At the TASK on r2SCAN geometries level, heavily doped SiGe (F-43m) with 1.56% substitution of Si by Bi ([Bi] = 3.7×10²⁰ cm⁻³) (ordered alloy supercell, periodic charge-neutral doping, pristine r2SCAN lattice constants, SOC not included) (remark: not checked against measurements) shows a rigid-band Fermi level above the CBM of the pristine host at the same electron density of 0.148 eV and a g(EF) of the undoped host in the rigid-band model at equal electron concentration of 3.6e+21 per eV per cm³.

At the r2SCAN-D4/SMD//B3LYP-D4 level, the aqueous cleavage of the Si-N bond of SiF3-N(SiH3)2 (a cluster model of silicon nitride) by OH⁻ (3 further explicit waters, etchant at 1 mol/L, associative path) (remark: this method missed its lab check; the change with temperature is unreliable; ωB97M-V's Si-N barriers are far below those from measured etch rates) shows a per-bond log10 TST rate (rate in s⁻¹) for 1 M etchant at T = 80 °C of 2.1.

According to GGA-PBEsol, perovskite (SrTiO3)_4 containing 1 substitutional Ba at Sr positions ((001) film clamped to the lattice of SrRuO3, space group Pm) (remark: not checked against measurements; for one orientation of the dopants) has a wavenumber of the lowest-lying optic mode at the Brillouin-zone centre (20-atom cell, no LO–TO splitting) of 34 cm-1 and a max. optical phonon freq. at Γ (20-atom cell, no NAC) of 817 cm-1.

According to CCSD(T)//ωB97X-D3(BJ), the gas-phase dissociative electron attachment e⁻ + Et2S2 → CH3CH2SS⁻ + C2H5 (parent molecule: diethyl disulfide) (remark: not checked against measurements) has a 0 K thermochemical threshold energy of 0.72 eV.

At the detailed balance with unit sticking on RPBE//rev-vdW-DF2 level, RhF6 adsorbed on the Rh(111) surface (remark: the same calculation in rev-vdW-DF2 missed its lab check on binding energies) shows a log10 of the desorption rate constant in s⁻¹ at 200 °C of -16.1, a log10 of the desorption rate constant in s⁻¹ at 300 °C of -10.6 and a log10 of the desorption rate constant in s⁻¹ at 400 °C of -6.7.

According to r2SCAN + a Boltzmann size-effect model, L11 CuPt in #166 ((0001) surface orientation, in-plane transport direction orthogonal to [11-20], no grain boundaries, purely diffuse surface scattering) (remark: not checked against measurements; its bulk resistivity comes from a calculation that missed its lab check) has a thin-film resistivity at 295 K and 5 nm thickness of 4.88 uOhm cm, a thin-film resistivity at 295 K and 10 nm thickness of 4.10 uOhm cm and a thin-film resistivity at 295 K and 20 nm thickness of 3.62 uOhm cm.

According to r²SCAN, substitutional Zr on the Ti site in amorphous Ti42C17N41 (averaged over sites) (remark: not checked against measurements; a learned potential made the glass; sites were chosen for an easy hop of the host's atom) has a hopping barrier to a neighbouring vacant Ti site of 1.05 eV.

According to optB88-vdW//rev-vdW-DF2, CH3C(C)CCH adsorbed on the Ru(0001) surface (remark: the same calculation in rev-vdW-DF2 missed its lab check) has a formation energy relative to CH4(g) and H2(g) of 4.19 eV.

At the r2SCAN+rVV10//rev-vdW-DF2 level, the dissociation of adsorbed NHN into adsorbed NH and N on Mo/N-terminated β-Mo2N(001) (remark: the same calculation in rev-vdW-DF2 missed its lab check) shows a reaction barrier measured from the adsorbed reactant of 1.09 eV.

At the HSE06 (relaxed in HSE06) + transition-state theory with r2SCAN prefactors level, low-density a-InGaZnO4 (4.75 g/cm³) with interstitial H (168-atom model no. 8) (remark: a learned potential made the glass; the activation energy is too high, to judge by measurements) shows an Ea from an Arrhenius fit of the defect diffusivity over 100–400 °C, charge state +1 of 1.80 eV and a log10 of the frequency factor D0 for diffusion in cm²/s, charge +1, 100–400 °C of -2.1.

At the PBE0-D3(BJ)//ωB97X-D3(BJ) level, gaseous GaMe3 (name: trimethylgallium (TMGa)) (remark: not checked against measurements; the ion is at best metastable) shows an electron affinity (adiabatic) of -0.13 eV and a negative-ion vertical detachment energy of 0.63 eV.

According to PBE0-D3(BJ)//ωB97X-D3(BJ), gaseous SnH2F2 (name: difluorodihydridotin) (remark: not checked against measurements) has a vertical ionization potential of 12.26 eV, an IE_ad of 11.56 eV, an electron affinity (adiabatic) of 0.92 eV and a negative-ion vertical detachment energy of 2.77 eV.

According to r²SCAN, Co at the coincidence-site interface joining Ru(0001) to TiN(001) (Γ = 1/1.01 atoms/nm², 16:11 interface supercell, twisted by 4.3°, TiN lattice strained 3.1% and -0.2%) (remark: not checked against measurements; an idealized interface, with no sites tried inside the TiN) has an E_seg^FS, solute from a bulk substitutional site in Ru to the TiN fracture surface (negative = binding) of 1.88 eV.

According to transition-state theory on HSE06-D3(BJ)//r2SCAN+rVV10 (no better than guessing on published processes), the initial uptake of (cyclopentadienyl)trimethoxohafnium with no inhibitor on wurtzite CoO(0001) with 5.7 bridging OH per nm² (a model of cobalt's native oxide) versus amorphous SiO2 with 4.1 OH per nm² (precursor partial pressure 10 Pa) (remark: r2SCAN+rVV10 missed its lab check on sticking probabilities; first steps on ideal surfaces, not a film's selectivity; one patch of a glass that a learned potential made; the slab has a lower form; this approach missed its lab check on selectivity) has a log₁₀ of the uptake-rate ratio of oxidized Co to SiO2 at 150 °C of 0.0, a log₁₀ of the uptake-rate ratio of oxidized Co to SiO2 at 250 °C of 0.0 and a log₁₀ of the uptake-rate ratio of oxidized Co to SiO2 at 350 °C of 0.4.

At the transition-state theory with Eckart tunneling on CCSD(T)//ωB97X-D3(BJ) level, the exchange reaction TaF5(g) + SiH2I2(g) → TaF4I(g) + SiH2FI(g) (remark: not checked against measurements; its basis overbinds saddles with such heavy atoms, so the barrier is probably too low) shows a log10 of the high-pressure-limit rate constant (cm³ molecule⁻¹ s⁻¹) at 100 °C of -21.0, a log10 of the high-pressure-limit rate constant (cm³ molecule⁻¹ s⁻¹) at 200 °C of -19.7, a log10 of the high-pressure-limit rate constant (cm³ molecule⁻¹ s⁻¹) at 300 °C of -18.8 and a log10 of the high-pressure-limit rate constant (cm³ molecule⁻¹ s⁻¹) at 400 °C of -18.2.

At the r2SCAN+rVV10 level, (Mg, Hf)-codoped GaN in the rocksalt structure (25% and 25% of cation sites, respectively) (relaxed lattice parameters and positions (zero stress), one Ga24Mg12Hf12N48 SQS, no configurational averaging) shows an effective coordination of Ga atoms of 5.8, a mean Ga bond length of 2.135 Å, an effective coordination of Hf atoms of 5.9, a mean Hf bond length of 2.175 Å, an effective coordination of Mg atoms of 5.9 and a mean Mg bond length of 2.212 Å.

According to LDA on rescaled PBEsol geometries, the [010]-oriented step edge on the (100) face of Cu in #225 (non-reconstructed (701) vicinal slab, 1 ML step height, 12.5 Å terrace width) (remark: such dipoles came out smaller than the few measured ones) has a dipole moment per step-edge period μ_step (positive for a work function decrease) of 0.095 D.

According to transition-state theory on ωB97M-V//r2SCAN+rVV10, the reaction O-H* + HfCpCl3 → O-Hf(C5H5)Cl2* + HCl (HfCpCl3 = trichloro(cyclopentadienyl)hafnium) on β-Si3N4(0001) with 6.0 OH and 6.0 NH per nm² (1.50 nm² cell, gas at 10 Pa) (remark: r2SCAN+rVV10 missed its lab check on sticking probabilities; the slab has a lower form) has a log kb (base 10, backward reaction, s⁻¹) at 250 °C of 11.5 and a log10 γ (γ = reaction probability per collision) at 250 °C of -4.1.

According to LC-ωPBE-D3(BJ)/SMD//B3LYP-D4, the aqueous wet-etch step in which HF breaks the Ge-H bond of Ge(GeH3)(OH)2-H (a cluster model for germanium) (3 extra explicit H2O, [etchant] = 1 M, associative pathway) (remark: this method missed its lab check) has a Gibbs free energy of the reactant complex relative to the separated reactants at 25 °C of 20.5 kJ mol⁻¹, a free energy of the adduct intermediate relative to the isolated reactants at 25 °C of 65.2 kJ mol⁻¹, a free energy of the second transition state (Ge–H bond breaking and hydrogen transfer) with respect to the isolated reactants at 25 °C of 124.9 kJ mol⁻¹ and a relative Gibbs energy of the post-reaction complex (25 °C, separated reactants as zero) of -9.8 kJ mol⁻¹.

According to r2SCAN (VASP), substitutional Tl on the Ga sublattice at an anti-phase boundary on (110) in GaP in #216 (after in-plane rigid-body translation from the ideal configuration, in the 0 charge state) has a relaxation volume far from the fault of 11.6 Å^3.

At the HSE06-D3(BJ)//r2SCAN+rVV10 level, an inhibitor layer of ethanol (bound by EtOH + OH* → C2H5O* + H2O) on amorphous Ta2O5 surface with an OH density of 4.7 nm⁻² (1.27 nm² surface unit cell) (remark: r2SCAN+rVV10 missed its lab check on layers' densities and losses; one patch of a glass that a learned potential made; the slab has a lower form) shows a reaction energy per added molecule from 0 to 0.8 per nm² of -0.35 eV, a reaction energy per added molecule from 0.8 to 1.6 per nm² of -0.39 eV, a reaction energy per added molecule from 1.6 to 2.4 per nm² of -0.38 eV, a reaction energy per added molecule from 2.4 to 3.1 per nm² of -0.32 eV, a reaction energy per added molecule from 3.1 to 3.9 per nm² of -0.34 eV and a reaction energy per added molecule from 3.9 to 4.7 per nm² of 0.19 eV.

According to transition-state theory on optB88-vdW//r2SCAN+rVV10, aniline adsorbed on bare Co(0001) (0.84 nm² cell, gas at 10 Pa) (remark: not checked against measurements) has a base-10 logarithm of the equilibrium fractional coverage of the intact adsorbate at 250 °C, without reactions of 0.0.

According to HSE06-D3//r2SCAN+rVV10, tetrahydrofuran adsorbed on α-cristobalite SiO2(101) with 4.9 single silanols per nm² (0.61 intact molecules per nm²) (remark: the same calculation in r2SCAN+rVV10 missed its lab check) has a binding energy to the surface (negative if bound) of -0.83 eV.

According to transition-state theory on rev-vdW-DF2//r2SCAN+rVV10, the reaction C5H7O2* + H2O → Hacac + OH* at a full inhibitor layer of acetylacetone (enol) (bound by Hacac → C5H7O2* + ½ H2; 3.3 per nm²) on clean Mo(110) (1.54 nm² supercell, gas pressure 10 Pa) (remark: r2SCAN+rVV10 missed its lab check on layers' densities and losses; a higher saddle may lie on the way; includes a rearrangement of the surface; the reference surface relaxed to a lower form; with estimated vibrations) has an Arrhenius activation energy for reaction from the adsorbed state (250 °C) of 0.61 eV and a log k (base 10, k in s⁻¹) for the surface reaction from the adsorbed state at 250 °C of 7.5.

At the r2SCAN with half a core hole level, an O atom (of a hydroxyl; neighbours Ga at 2.07 Å (which has 5 O), In at 2.23 Å (6 O), In at 2.25 Å (5 O); H at 0.978 Å; 0.98 Å from the defect) at interstitial H (charge +1; as a hydroxyl; nearest metals Ga at 2.5 Å, In at 2.7 Å, Zn at 2.7 Å, In at 2.9 Å and Ga at 2.9 Å) in amorphous In-Ga-Zn-O (In:Ga:Zn = 1:2:1) (remark: such values missed their lab check; a learned potential made the glass) shows a ΔE_onset (O K-edge XAS, relative to the same atom without the defect) of 2.07 eV and a defect-induced shift of the same atom's O K-edge absorption centroid of 1.33 eV.

According to transition-state theory on r2SCAN+rVV10, the etch step (*Si)3Si(CH3) + HCl(g) → (*Si)2SiCl(CH3) + *SiH (HCl breaking the Si-Si back bond) on Si(111), with one CH3 on each top Si atom (1.15 nm² cell) (remark: this method missed its lab check on barriers) has a log10(r/s⁻¹) for barrier crossing per vacant site from the gas at 1 Torr and 25 °C of -30.6, a log10(r/s⁻¹) for barrier crossing per vacant site from the gas at 1 Torr and 250 °C of -16.4, a log10(r/s⁻¹) for barrier crossing per vacant site from the gas at 1 Torr and 600 °C of -8.8 and a log10 of the rate constant in s⁻¹ for reaction from the adsorbed state at 25 °C of -23.8.

According to DD-PBE0, F_O in amorphous Ga-Zn oxide (Ga:Zn = 2:1) (O site, originally CN = 3 with r(O–Ga) = 1.83, 1.94 Å and r(O–Zn) = 2.09 Å) (remark: a learned potential made the glass; not checked against measurements; one site in one model) has a (1+/1−) thermodynamic transition level below the conduction band edge of -0.03 eV.

At the r²SCAN level, a free-standing 1.05 nm thick (110) film of RuAl in Pm-3m (5 atomic layers, with 7.9 F atoms/nm² adsorbed in an ordered layer on the top face, 300 K, current along [001], by projection on atomic spheres) (remark: magnetic here, unlike the bulk, perhaps spuriously; functionals differ widely on its moments) shows a proportion of the total ballistic conductance G_bal in the fluorine adlayer of 0.7 %, a relative contribution of atomic layer 1 from the top (aluminum and ruthenium) to the ballistic conductance of 21.1 %, a relative contribution of atomic layer 2 from the top (aluminum and ruthenium) to the ballistic conductance of 21.2 %, a relative contribution of atomic layer 3 from the top (aluminum and ruthenium) to the ballistic conductance of 16.1 %, a relative contribution of atomic layer 4 from the top (aluminum and ruthenium) to the ballistic conductance of 20.3 % and a relative contribution of atomic layer 5 from the top (aluminum and ruthenium) to the ballistic conductance of 20.6 %.

According to LAK on r2SCAN geometries, an H atom (neighbours Ga at 1.59 Å (which has 3 O); nearest O at 2.50 and 2.60 Å) at an O vacancy holding one H (charge 0; as H on metal; the missing O was bonded to 1 In, 1 Ga and 2 Zn; nearest metals In at 1.7 Å, In at 2.2 Å, In at 2.3 Å, Zn at 2.9 Å and Ga at 3.4 Å) in amorphous In-Ga-Zn-O (In:Ga:Zn = 4:2:3) (remark: not checked against measurements; a learned potential made the glass; this form is never the stable one in HSE06) has a Fermi contact term of the ¹H hyperfine interaction of 4.6 MHz, a weakest principal hyperfine coupling to the hydrogen-1 nucleus of 3.4 MHz, a principal value of A(¹H) with the second-largest magnitude of 4.0 MHz and a largest-magnitude principal value of the ¹H hyperfine tensor of 6.5 MHz.

According to GGA-PBEsol, Li2Sb in #190 (DFT-r2SCAN optimised crystal structure) has a Fermi velocity averaged over the Fermi surface of 8.26 ×10⁵ m/s.

According to rev-vdW-DF2 on r2SCAN+rVV10 geometries, one Bi adatom on unsupported graphene with a four-atom hole (a C and its three first neighbours) whose 6 dangling bonds are each passivated by one H (remark: not checked against measurements) has a barrier to cross the sheet from its landing position of 1.19 eV and a through-plane migration barrier across the sheet from the deepest site of 1.37 eV.

According to r²SCAN, a titanium substitutional (Ti_Ge) in Ge-I (zero net charge) has a nearest-neighbor Ti–Ge distance (4 Ge atoms) of 2.52 Å and a Ti–Ge stretching force constant for the 4 nearest Ge neighbors of 7.5 eV/Å².